DFT results

r²SCAN+rVV10 predicts that a-As12Te88 (remark: a learned potential made the glass) has a mass per unit volume of 5.657 g/cc, a Young's modulus of 18.8 GPa, a mean coordination number (MCN) of 2.32, a mean nearest-neighbour bond distance of 2.791 Å and a formation energy per atom of 0.127 eV atom⁻¹.
r²SCAN with HSE06's shift gives a-As38Se29S33 (remark: a learned potential made the glass) a refractive index at 1550 nm of 2.599.
r²SCAN+rVV10 gives a-As10Te90 (remark: a learned potential made the glass) a mass per unit volume of 5.656 g/cc, a Young's modulus of 19.0 GPa, a mean coordination number (MCN) of 2.32 and a formation energy per atom of 0.127 eV atom⁻¹.
DFT (r2SCAN) predicts that a-W53Ta5B37N5 (remark: a learned potential made the glass) has a mass per unit volume of 15.26 g/cc, a mean coordination number (MCN) of 10.8, a mean nearest-neighbour bond distance of 2.564 Å and a formation energy per atom of -0.0135 eV atom⁻¹.
r²SCAN+rVV10 predicts that amorphous Hf90Al5Si5 oxynitride with 50% N (remark: a learned potential made the glass) has a mass per unit volume of 9.588 g/cc, a Young's modulus of 166 GPa, a mean coordination of the cations of 5.76, a mean nearest-neighbour bond distance of 2.110 Å and a formation energy per atom of -2.63 eV atom⁻¹.
r²SCAN with HSE06's shift gives amorphous 68.4SiO2-19.7K2O-11.8Na2O (mol%) (remark: a learned potential made the glass) a calculated Tauc gap of 5.35 eV and a refractive index at 633 nm of 1.486.
DFT (r2SCAN) predicts that Co64Fe15Y6P15 metallic glass (remark: a learned potential made the glass) has a mass per unit volume of 7.644 g/cc, a mean coordination number (MCN) of 12.2, a mean nearest-neighbour bond distance of 2.576 Å and a formation energy per atom of -0.168 eV atom⁻¹.
hybrid DFT (HSE06) predicts that a-Ga10As40Se50 (remark: a learned potential made the glass) has a calculated bandgap energy with band tails omitted of 2.00 eV.
r²SCAN with HSE06's shift predicts that a-B0.38Y0.34Si0.28O1.193N0.298 (remark: a learned potential made the glass) has a calculated Tauc gap of 4.91 eV and a refractive index at 633 nm of 1.803.
DFT (r2SCAN) gives amorphous Ca70Ti25B5 (remark: a learned potential made the glass) a mass per unit volume of 1.922 g/cc, a mean coordination number (MCN) of 12.0, a mean nearest-neighbour bond distance of 3.610 Å and a formation energy per atom of 0.170 eV atom⁻¹.
DFT (r2SCAN) gives amorphous 66.7ZnO-17.3Ga2O3-16Al2O3 (mol%) (remark: a learned potential made the glass) a static dielectric constant of 11.7.
r²SCAN+rVV10 gives amorphous Zn38Ge30W20Ga12 oxide (remark: a learned potential made the glass) a mass per unit volume of 5.361 g/cc, a Young's modulus of 66.4 GPa, a mean coordination of the cations of 4.51, a mean nearest-neighbour bond distance of 1.878 Å and a formation energy per atom of -1.86 eV atom⁻¹.